Cs2SrCdBi2 in P-4m2
functional: PBEsol+D3
cell volume per atom: 40.7 Å³/atom

InGaAl4N5As in Cm
functional: LDA
remark: doubtful: it includes the strain energy of another functional's geometry
formation energy per atom: -0.94 eV/atom

trigonal Mn2DyO6 in P-31m, trigonal
functional: PBEsol
cell volume per atom: 10.8 Å³/atom

monoclinic LuFCl2 in C2/c, monoclinic
functional: PBEsol
formation energy per atom: -2.85 eV/atom

rhombohedral Pb4SSe2Te in R3m, rhombohedral, at 6 GPa
functional: mBEEF
cell volume per atom: 27.0 Å³/atom

ZnV4GaC2 in P-6m2
functional: r²SCAN+SOC
average DOS within approximately ±0.2 eV of the Fermi level: 0.510 states/eV per atom

Cs2Ga2BrCl5 in P1, -1% biaxial strain in the (001) plane
functional: PBEsol
total (electronic + ionic) dielectric constant: 6.1

cubic GaPdZrLi in F-43m, cubic
functional: WC
formation energy per atom: -0.67 eV/atom

monoclinic ZnSn2Cd3O6 in C2, monoclinic
functional: HSE06
calculated Eg (direct): 2.177 eV

Mg2Hf2Ti in I4/mmm
functional: MACE-MPA-0 (machine-learned potential)
remark: without LO-TO splitting
highest optical phonon frequency at Γ: 211 cm⁻¹

LaAgOSe in P4/nmm, -1% uniaxial strain along [001]
functional: r²SCAN+D3(BJ)-ATM
remark: without LO-TO splitting
highest optical phonon frequency at Γ: 438 cm⁻¹

orthorhombic PtSrGe3 in Fmm2, orthorhombic
functional: SG4
average DOS within approximately ±0.4 eV of the Fermi level: 0.314 states/eV per atom

rhombohedral WCu2MgO6 in R3, rhombohedral
functional: PBEsol
formation energy per atom: -1.60 eV/atom

MoIr2 in Cmcm
functional: MACE-MPA-0 (machine-learned potential)
formation energy per atom: -0.32 eV/atom

hexagonal Au2B in P63/mmc, hexagonal
functional: AM05
remark: without LO-TO splitting
highest optical phonon frequency at Γ: 424 cm⁻¹

rhombohedral In7N2P5 in R3m, rhombohedral
functional: HSE06
remark: doubtful: it includes the strain energy of another functional's geometry
formation energy per atom: -0.07 eV/atom

BaSrCa2Sb2O in I4mm
functional: TASK
electron effective mass m*: 0.26 m₀

rhombohedral Al2GaScO6 in R3m, rhombohedral
functional: r2SCAN
cell volume per atom: 10.0 Å³/atom

monoclinic Mg2Si2PSbAs2 in C2, monoclinic, -3% biaxial strain in the (001) plane
functional: r2SCAN
remark: doubtful
total (electronic + ionic) dielectric constant: 11.5

tetragonal Al2InNP2 in I-4m2, tetragonal
functional: LDA
remark: doubtful: it includes the strain energy of another functional's geometry
formation energy per atom: -0.55 eV/atom

MnAgZnIn in P4mm, -0.75% uniaxial strain along [110]
functional: r2SCAN
magnetic moment: 0.88 μB per atom

Y2Cu2In in Immm
functional: r²SCAN+D3(BJ)
cell volume per atom: 20.7 Å³/atom

Zr3N4 in R-3m, +1.6% biaxial strain in the (0001) plane, other dimensions held
functional: GW (G₀W₀@HSE06)
calculated Eg (direct): 1.835 eV
experiment: unstrained Zr3N4 (cubic Th3P4 type, I-43d): band gap = 1.6 eV (direct; spectroscopy combined with theory, soft X-ray spectroscopy)

monoclinic VOCl2Br in C2/m, monoclinic
functional: HSE06+D3(BJ)
lowest q = 0 optical phonon frequency ν_opt (minus sign if imaginary): -544.5 cm⁻¹

hexagonal SnGe in P63mc, hexagonal, +1% uniaxial strain along [0001]
functional: mBEEF
average DOS within approximately ±0.2 eV of the Fermi level: 0.021 states/eV per atom

monoclinic Hg4SSe3 in Cm, monoclinic
functional: r2SCAN
mean nearest-neighbour (NN) distance of selenium for a coordination number of 4: 2.672 Å

monoclinic PtNbTa3 in Cm, monoclinic
functional: PBEsol
formation energy per atom: -0.21 eV/atom

monoclinic SnZnCu2Se3S in Cm, monoclinic, on the lattice of Cu2CdSnSe3S
functional: HSE03
calculated Eg (direct): 0.501 eV
experiment: Cu2ZnSn(S0.25Se0.75)4 (alloy, kesterite, I-4): optical gap = 1.1 eV (film, solar cell absorber, S/(S+Se) ratio by EDS, external quantum efficiency)

tetragonal AgCaSiGe2 in I4mm, tetragonal
functional: PET-OMat-S (machine-learned potential)
lowest q = 0 optical phonon frequency ν_opt (minus sign if imaginary): 81.19 cm⁻¹

monoclinic NbTiB2 in Pm, monoclinic
functional: PBEsol
calculated band gap: 0.00 eV

tetragonal MgLiCsTe2 in I-4m2, tetragonal
functional: PBEsol on HSE06 bands with spin–orbit coupling
spherically averaged electron mobility μn (300 K): 75.08 cm² V⁻¹ s⁻¹
in-plane (basal) electron mobility at 300 K: 81.26 cm² V⁻¹ s⁻¹
electron mobility (∥ c, 300 K): 62.73 cm² V⁻¹ s⁻¹

monoclinic Li2RbCs3P2 in Pm, monoclinic, +3% uniaxial strain along [100]
functional: PET-OMAD-S (machine-learned potential)
energy relative to the unstrained structure: 1.170 meV per atom
axial stress under uniaxial loading (tensile positive): 0.358 GPa